- Al-terminated Ni2Al3(10-11) with an adlayer of CH3O, 1.21 nm² of surface per periodic cell: r²SCAN+rVV10//rev-vdW-DF2 (remark: not checked against measurements; the surface itself rearranges; at best metastable in rev-vdW-DF2; may be far too high, as forms that rebuild the surface were set aside) adsorbate formation energy, averaged over all adsorbates at 13.2/nm², with respect to CH4(g), H2O(g) and H2(g) 0.49 eV
- adlayer of Cp on Ir(100), 1.86 nm² of surface per periodic cell: RPBE//rev-vdW-DF2 (remark: not checked against measurements; a forced packing, past saturation) average formation energy per adsorbed species at 3.8 per square nanometre, relative to CH4 and H2 in the gas phase 6.13 eV, average formation energy per adsorbed species at 4.3 per square nanometre, relative to CH4 and H2 in the gas phase 6.57 eV, average formation energy per adsorbed species at 4.8 per square nanometre, relative to CH4 and H2 in the gas phase 7.05 eV
- an adlayer of CH3C on Al-terminated NiAl(100), 1.0 nm² cell: optB88-vdW//rev-vdW-DF2 (remark: not checked against measurements) average formation energy per adsorbed species at 7.0 per square nanometre, relative to CH4 and H2 in the gas phase 1.90 eV, average formation energy per adsorbed species at 8.0 per square nanometre, relative to CH4 and H2 in the gas phase 1.94 eV
- rhodium (100) surface with adsorbed Al(CH3), 1.16 nm² of surface per periodic cell: rev-vdW-DF2 (remark: not checked against measurements) ΔEf per adsorbate at 0.9 nm^-2 vs. Al(s), CH4(g), H2(g), mean -1.75 eV, ΔEf per adsorbate at 6.9 nm^-2 vs. Al(s), CH4(g), H2(g), mean -1.94 eV, ΔEf per adsorbate at 8.6 nm^-2 vs. Al(s), CH4(g), H2(g), mean -1.77 eV, ΔEf per adsorbate at 10.3 nm^-2 vs. Al(s), CH4(g), H2(g), mean -1.50 eV
- NH2* on Al/Cu-terminated η2-CuAl(001) (b < c < a), 1.23 nm² of surface per periodic cell: RPBE//rev-vdW-DF2 (remark: not checked against measurements; the surface itself rearranges) average formation energy per adsorbed species at 4.1 per square nanometre, relative to NH3 and H2 in the gas phase -0.58 eV, average formation energy per adsorbed species at 5.7 per square nanometre, relative to NH3 and H2 in the gas phase -0.49 eV, average formation energy per adsorbed species at 8.1 per square nanometre, relative to NH3 and H2 in the gas phase -0.36 eV
- adlayer of acac on Al/Cu-terminated θ-CuAl2(101), 1.41 nm² cell, acac: acetylacetonate: RPBE//rev-vdW-DF2 (remark: not checked against measurements) adsorbate formation energy, averaged over all adsorbates at 0.7/nm², with respect to CH4(g), H2O(g) and H2(g) 5.17 eV, adsorbate formation energy, averaged over all adsorbates at 1.4/nm², with respect to CH4(g), H2O(g) and H2(g) 5.26 eV, adsorbate formation energy, averaged over all adsorbates at 2.1/nm², with respect to CH4(g), H2O(g) and H2(g) 5.48 eV, adsorbate formation energy, averaged over all adsorbates at 2.8/nm², with respect to CH4(g), H2O(g) and H2(g) 5.66 eV, adsorbate formation energy, averaged over all adsorbates at 3.6/nm², with respect to CH4(g), H2O(g) and H2(g) 5.93 eV
- an adlayer of N(CH3)2 on Al-terminated D023-ZrAl3(110), 1.47 nm² cell: optB88-vdW//rev-vdW-DF2 (remark: not checked against measurements; the surface itself rearranges; may be far too high, as forms that rebuild the surface were set aside) adsorbate formation energy, averaged over all adsorbates at 6.8/nm², with respect to CH4(g), NH3(g) and H2(g) 1.59 eV
- an adlayer of EtCp on Al/Ru-terminated RuAl(110), 1.01 nm² cell: rev-vdW-DF2 (remark: not checked against measurements) average formation energy per adsorbed species at 1.0 per square nanometre, relative to CH4 and H2 in the gas phase 5.19 eV, average formation energy per adsorbed species at 2.0 per square nanometre, relative to CH4 and H2 in the gas phase 5.35 eV, average formation energy per adsorbed species at 3.0 per square nanometre, relative to CH4 and H2 in the gas phase 5.60 eV, average formation energy per adsorbed species at 3.9 per square nanometre, relative to CH4 and H2 in the gas phase 5.80 eV